Computed values

- interstitial N₂ in a-InGaZnO with In:Ga:Zn = 1:3:2, mean over sites beside voids: HSE06 + transition-state theory with r²SCAN prefactors (remark: a learned potential made the glass; not checked against measurements; a lower hop is often missed; one hop doesn't show how mobile it is) log10 of the lowest-barrier hop's rate per second (charge 0, N2 moves to another place, at 100 °C) -13.8, log10 of the lowest-barrier hop's rate per second (charge 0, N2 moves to another place, at 250 °C) -6.2, log10 of the lowest-barrier hop's rate per second (charge 0, N2 moves to another place, at 400 °C) -2.0
- a-In-Si-Zn-O (In:Si:Zn = 3:1:2) containing an H_i defect, mean over sites: HISS + transition-state theory with r²SCAN prefactors (remark: a learned potential made the glass; not checked against measurements; in r2SCAN it would probably ionise first at some sites) log10 of the lowest-barrier hop's rate per second (charge -1, H moves among the metals, at 100 °C) 0.9, log10 of the lowest-barrier hop's rate per second (charge -1, H moves among the metals, at 250 °C) 4.4, log10 of the lowest-barrier hop's rate per second (charge -1, H moves among the metals, at 400 °C) 6.3
- molecular N₂ at an interstitial site in a-In-Ga-O (In:Ga atomic ratio 2:1), mean over sites beside voids: HSE06 (relaxed in HSE06) + transition-state theory with r²SCAN prefactors (remark: a learned potential made the glass; not checked against measurements; a lower hop is often missed; one hop doesn't show how mobile it is) log10 of the lowest-barrier hop's rate per second (charge 0, N2 moves to another place, at 100 °C) -16.9, log10 of the lowest-barrier hop's rate per second (charge 0, N2 moves to another place, at 250 °C) -8.5, log10 of the lowest-barrier hop's rate per second (charge 0, N2 moves to another place, at 400 °C) -3.8
- O at an interstitial site in amorphous Ga-Zn oxide (Ga:Zn = 2:1 at. ratio), mean over sites: HISS + transition-state theory with r²SCAN prefactors (remark: a learned potential made the glass; not checked against measurements; a lower hop is often missed) log10 of the lowest-barrier hop's rate per second (charge -2, the spare oxide ion moves on, at 100 °C) -0.8, log10 of the lowest-barrier hop's rate per second (charge -2, the spare oxide ion moves on, at 250 °C) 3.3, log10 of the lowest-barrier hop's rate per second (charge -2, the spare oxide ion moves on, at 400 °C) 5.5
- interstitial H in amorphous In-Ga-Sn-Zn oxide (In:Ga:Sn:Zn = 2:1:1:2), mean over sites: HISS + transition-state theory with r²SCAN prefactors (remark: a learned potential made the glass; not checked against measurements; only 9 of 18 sites gave a value; in r2SCAN it would probably ionise first at some sites; a larger cell would probably lower r2SCAN's barrier at most sites) log10 of the lowest-barrier hop's rate per second (charge -1, from H on metal to a hydroxyl, at 100 °C) -3.6, log10 of the lowest-barrier hop's rate per second (charge -1, from H on metal to a hydroxyl, at 250 °C) 1.2, log10 of the lowest-barrier hop's rate per second (charge -1, from H on metal to a hydroxyl, at 400 °C) 3.9
- interstitial H₂ in a-InGaZnO with In:Ga:Zn = 1:4:1, mean over sites beside voids: HSE06 (relaxed in HSE06) + transition-state theory with r²SCAN prefactors (remark: a learned potential made the glass; not checked against measurements) log10 of the lowest-barrier hop's rate per second (charge 0, H2 moves to another place, at 100 °C) -2.5, log10 of the lowest-barrier hop's rate per second (charge 0, H2 moves to another place, at 250 °C) 1.8, log10 of the lowest-barrier hop's rate per second (charge 0, H2 moves to another place, at 400 °C) 4.2
- a-In-Ga-Zn-O (In:Ga:Zn = 2:1:2) containing an H_i defect, mean over sites: HSE06 + transition-state theory with r²SCAN prefactors (remark: a learned potential made the glass; not checked against measurements; in r2SCAN it would probably ionise first at some sites) log10 of the lowest-barrier hop's rate per second (charge -1, H moves among the metals, at 100 °C) 2.3, log10 of the lowest-barrier hop's rate per second (charge -1, H moves among the metals, at 250 °C) 5.4
- Cl_i in a-InGaZnO₄ (quench rate 3 K/ps), mean over sites: HISS + transition-state theory with r²SCAN prefactors (remark: a learned potential made the glass; not checked against measurements; a lower hop is often missed; one hop doesn't show how mobile it is) log10 of the lowest-barrier hop's rate per second (charge -1, Cl moves to another place, at 100 °C) -2.8, log10 of the lowest-barrier hop's rate per second (charge -1, Cl moves to another place, at 250 °C) 1.7, log10 of the lowest-barrier hop's rate per second (charge -1, Cl moves to another place, at 400 °C) 4.1
- H at an interstitial site in amorphous In-Zn oxide (In:Zn = 1:1 at. ratio), mean over sites: HSE06 + transition-state theory with r²SCAN prefactors (remark: a learned potential made the glass; not checked against measurements; leaves out hops that are too fast for the theory, which lowers the mean) log10 of the lowest-barrier hop's rate per second (charge +1, the proton moves to another O, at 400 °C) 8.1
- H at an interstitial site in amorphous In-La oxide (In:La = 5:1 at. ratio), mean over sites: HISS + transition-state theory with r²SCAN prefactors (remark: a learned potential made the glass; not checked against measurements) log10 of the lowest-barrier hop's rate per second (charge -1, H moves among the metals, at 100 °C) 4.8, log10 of the lowest-barrier hop's rate per second (charge -1, H moves among the metals, at 250 °C) 7.1, log10 of the lowest-barrier hop's rate per second (charge -1, H moves among the metals, at 400 °C) 8.4
- molecular O₂ at an interstitial site in a-Ga-Zn-O (Ga:Zn atomic ratio 5:1), mean over sites beside voids: DD-PBE0 + transition-state theory with r²SCAN prefactors (remark: a learned potential made the glass; not checked against measurements; it may sooner change its charge at most sites; a lower hop is often missed; one hop doesn't show how mobile it is) log10 of the lowest-barrier hop's rate per second (charge 0, O2 moves to another place, at 100 °C) -12.9, log10 of the lowest-barrier hop's rate per second (charge 0, O2 moves to another place, at 250 °C) -5.6, log10 of the lowest-barrier hop's rate per second (charge 0, O2 moves to another place, at 400 °C) -1.6